DFT-r2SCAN predicts that interstitial H in a non-crystalline In-Ga-Zn mixed oxide (In:Ga:Zn = 5:1:6 by moles of metal) (mean over O sites whose first shell is 3 In + 1 Zn) (remark: a learned potential made the glass; not checked against measurements) has an energy relative to the average O site (charge +1) of 0.05 eV.
DFT-PBEsol predicts that magnesium at the Σ3 (112)[1-10] symmetric tilt grain boundary in fcc copper (area per solute atom of 0.63 nm²) (remark: only its sign in r2SCAN was checked against measurements) has a Rice-Wang change in the work of separation per solute atom (negative if embrittling) (solute at its most stable site on either fracture surface) of -0.49 eV.
HSE06 + Boltzmann transport with a constant mean free path gives LuNi2B2C [I4/mmm] (r2SCAN structure) (remark: the same calculation in r2SCAN missed its lab check) an apparent carrier density from the size of the mean Hall coefficient at 295 K of 2.30 ×10²² cm⁻³ and a Hall mobility at 295 K per nm of mean free path of 2.79 cm²/(V s).
r²SCAN + T-matrix and Boltzmann transport gives interstitial B in zinc-blende InP [F-43m] (charge +1, no free-carrier scattering) (remark: this method missed its lab check on dopants that give free carriers; the defect's scattering is probably a little low) a threshold defect concentration (lowering the lattice thermal conductivity at 300 K by 10%) of 7.6e+17 cm⁻³ and a threshold defect concentration (lowering the lattice thermal conductivity at 300 K by 50%) of 2e+19 cm⁻³.
scalar-relativistic MP2 gives a neutral N atom interacting with a neutral I atom in vacuum (ΔE = E_pair − ΣE_atom, lowest electronic state identified) (remark: not checked against measurements) an interaction energy (0.2 Å apart) of 6939.5 eV, an interaction energy (0.25 Å apart) of 4289.3 eV, an interaction energy (0.3 Å apart) of 2824.2 eV, an interaction energy (0.45 Å apart) of 1052.0 eV, an interaction energy (0.5 Å apart) of 781.4 eV and an interaction energy (0.6 Å apart) of 445.2 eV.
RPBE//r²SCAN+rVV10 predicts that the reaction N-Ti(NMe2)3* + NH3 → N-Ti(NH2)(NMe2)2* + HNMe2 (co-reactant's ligand exchange; following N-H* + Ti(NMe2)4 → N-Ti(NMe2)3* + HNMe2; the grafted Ti is bonded to one NH of the surface) on β-Si3N4 (0001) surface with NH2 and NH densities of 6.0 and 6.0 nm⁻², respectively (cell cross-section 1.50 nm² parallel to the surface) (remark: not checked against measurements) has an adsorption energy before reaction (negative if bound) of 0.23 eV, a reaction energy (from the separated reactants to the separated products) of -0.39 eV and a reaction energy (from the separated reactants to the adsorbed products, before desorption) of 0.75 eV.
B2GP-PLYP-D3(BJ)//ωB97X-D3(BJ) gives the gas-phase dissociative ionization e⁻ + AlH(OEt) → Al(OEt) + H⁺ + 2 e⁻ (remark: not checked against measurements) a thermochemical threshold energy at 0 K of 15.00 eV.
RPBE//r²SCAN+rVV10 predicts that the reaction SiCl4(g) → SiCl3* + Cl* (dissociative adsorption; the two halves go to the two atoms of one dimer) at whichever two nearby dimer atoms give the lowest path (bare Si and bare Si) on unpassivated, adsorbate-free Si(001) surface, 2×1 (cell cross-section 2.36 nm² parallel to the surface) (remark: not checked against measurements) has an adsorption energy before reaction (negative if bound) of 0.26 eV and a reaction energy (from the separated reactants to the product) of -1.60 eV.
DFT-r2SCAN gives an O atom (bonded to 2 In, 1 Ga and 1 Zn; to 2 In and 1 Ga without the defect; 3.23 Å from the defect) at interstitial H (charge -1; as a hydroxyl; nearest metals Ga at 2.4 Å, In at 2.6 Å, Zn at 2.7 Å, In at 2.7 Å and In at 2.9 Å) in amorphous InGaZnO_x (In/Ga/Zn molar ratio 3/1/2) (remark: not checked against measurements; a learned potential made the glass; metals trap two of the electrons, and in HSE06 such forms are almost never as stable as charge +1; includes a lasting rearrangement of the glass; without the cell's charged background, about 0.2 eV higher per unit of positive charge; with the core hole its sign may differ) an initial-state O 1s binding-energy shift (relative to its element's mean in the defect-free film) of 0.11 eV and an initial-state O 1s binding-energy shift (relative to the same atom without the defect) of 0.17 eV.
rev-vdW-DF2 predicts that the reaction C2H2* → 2 CH* on Si-terminated tetragonal MoSi2(112) precovered with 7.3 Si per nm² (1.24 nm² of surface per periodic cell) (remark: the barrier may be too high, as the path starts above the reactants' lowest state; the surface itself rearranges; counts from the reactant's rearranged layer; the top may be too high, as its layer is in a higher form than the reactant's; the search may have missed a lower arrangement of the layer) has a C-C distance in the transition state (breaking bond) of 2.41 Å, a magnitude of the transition state's imaginary frequency (rigid slab) of 286 cm-1, a net Bader charge on the adsorbate in the transition state of -2.81 e and a zero-point correction to the forward barrier of -0.10 eV.
transition-state theory on optB88-vdW//r²SCAN+rVV10 gives Mo(CO)6 adsorbed on 4H-SiC(0001) surface with each outermost Si atom capped by a single H (cell footprint 0.98 nm², gas pressure set to 10 Pa) (remark: not checked against measurements; on the hexagonally stacked one of this polytype's two terraces) a log10 of the equilibrium fractional coverage by the intact molecule, ignoring reactions (250 °C) of -9.4.
binary-encounter-Bethe (BEB) theory on Hartree-Fock orbitals with an ωB97M-V threshold gives gaseous CrMe2 (name: dimethylchromium) (remark: not checked against measurements; its ionization threshold is unsure; Hartree-Fock's electronic state may differ from DFT's) a total electron-impact ionization cross section at 8 eV of 0.0124 Å², a total electron-impact ionization cross section at 10 eV of 0.282 Å², a total electron-impact ionization cross section at 12 eV of 0.859 Å², a total electron-impact ionization cross section at 15 eV of 2.04 Å², a total electron-impact ionization cross section at 20 eV of 4.39 Å² and a total electron-impact ionization cross section at 30 eV of 7.41 Å².
LAK on r²SCAN geometries predicts that an O atom (bonded to 2 In, 1 Ga and 1 Zn at 1.89 to 2.29 Å) in glassy InGaZnO4 (non-defective cell, melt-quench realization 7) (remark: such values missed their lab check; a learned potential made the glass) has a quadrupole coupling C_Q of ¹⁷O of 2.79 MHz.
harmonic transition-state theory on RPBE//rev-vdW-DF2 predicts that CHCHCCHC* → CCHCCHC* + H* on Ni(111) has a log10 of the forward rate constant in s⁻¹ (200 °C) of 5.4, a log10 of the forward rate constant in s⁻¹ (300 °C) of 6.8, a log10 of the forward rate constant in s⁻¹ (400 °C) of 7.8 and a log10 of the backward rate constant in s⁻¹ (300 °C, per site at unit coverages) of 7.9.
ωB97M-V//ωB97X-D3(BJ) gives the gas-phase fragmentation [Si3H8]⁺ → [Si2H5]⁺ + SiH3 (remark: not checked against measurements) a dissociation energy at 0 K of 1.61 eV.
HSE06 ΔSCF on r²SCAN+rVV10 geometries predicts that a C atom (bonded to 2 H, O and C) of intact adsorbed EtOH on bare (001) surface of monoclinic HfO2 (adsorbed at an areal density of 0.95/nm²) (remark: its lab check passed, but had no case like this; the surface is metastable, as it has a lower form; at best metastable, as a reacted form is lower) has a core-level C 1s binding energy (from the vacuum level of the adsorbate-free surface, calibrated to one measured line) of 292.68 eV.
B2GP-PLYP-D3(BJ)//ωB97X-D3(BJ) gives the ion-pair process e⁻ + MnH(CO)4 → [MnH(CO)3]⁻ + [CO]⁺ + e⁻ (gas phase) (remark: not checked against measurements; the double hybrid and the other functionals disagree) a thermochemical threshold energy at 0 K of 15.26 eV.
rev-vdW-DF2 gives an isolated Ag adatom on the clean (010) surface of NiSi (space group Pnma, shortest axis b) (remark: the same calculation in r2SCAN+rVV10 missed its lab check on barriers; the thin slab distorts; the surface is metastable, as it has a lower form) a hopping diffusion barrier in the easiest direction of 0.230 eV and a hopping diffusion barrier in the second easiest direction of 0.674 eV.
transition-state theory on HSE06-D3(BJ)//r²SCAN+rVV10 predicts that the ligand transfer O* + COF2 → O-COF* + F*, which hands F to a top Zn atom (originally bonded to 3 O) on clean w-ZnO(10-10) (simulation cell with a 1.34 nm² cross-section parallel to the surface) (remark: not checked against measurements) has a log10 of the rate constant of crossing the barrier in s⁻¹ (from the adsorbed state, 150 °C) of 9.6, a log10 of the rate constant of crossing the barrier in s⁻¹ (from the adsorbed state, 250 °C) of 10.2 and a log10 of the rate constant of crossing the barrier in s⁻¹ (from the adsorbed state, 350 °C) of 10.6.
DFT-HSE06 gives interstitial O in a non-crystalline In-Ga-Zn mixed oxide (In:Ga:Zn = 3:1:1 by moles of metal) (site where the 0 charge state forms a peroxide anion, one O coordinated to three In at 2.26, 2.29 and 2.31 Å, the other to two In at 2.27 and 2.28 Å) (remark: a learned potential made the glass; not checked against measurements, and a related check on crystals missed; a single hole may be bound too weakly; one site in one model) a transition level below conduction band (0/-1) of -0.02 eV, a transition level below conduction band (-1/-2) of 0.38 eV, a transition level above valence band (0/-1) of 2.02 eV and a transition level above valence band (-1/-2) of 1.62 eV.
DFT-PBEsol predicts that AlN (wurtzite), Lu content 50% of cation sites (zero pressure, one Al24Lu24N48 SQS) (remark: the same calculation in r2SCAN+rVV10 missed its lab check) has an optical permittivity perpendicular to c of 5.82 and an optical permittivity along c of 6.16.
ωB97M-V//PBE0-D3(BJ) predicts that the gas-phase reaction SiH4 + H2S → SiH3(SH) + H2 (remark: not checked against measurements; the barrier from the reactants' complex may be much higher) has an activation enthalpy at 298 K (one step, from separated reactants) of 205.2 kJ/mol, a Gibbs energy of activation at 298 K and 1 bar (one step, from separated reactants) of 241 kJ/mol, a Gibbs energy of activation at 500 K and 1 bar (one step, from separated reactants) of 265 kJ/mol and a Gibbs energy of activation at 700 K and 1 bar (one step, from separated reactants) of 289 kJ/mol.
ωB97M-V/SMD//B3LYP-D4 with no outer waters predicts that the displacement of one H2O from aqueous [Ga(H2O)6]³⁺ by S2O3²⁻ to form [Ga(S2O3)(H2O)5]⁺ (ligand, in any protonation state: thiosulfate) (remark: this method missed its lab check; the method's mean absolute error on like measurements is 8.1 log units) has a log10 of the binding constant at 25 °C of 15.9 and a standard Gibbs energy of reaction at 25 °C of -90.8 kJ/mol.
RPBE//PBE0-D3(BJ) gives the gas-phase reaction CH2C(NH2)NH2 → CHCNH2 + NH3 (remark: not checked against measurements) a reaction enthalpy at 298 K of 144.0 kJ/mol.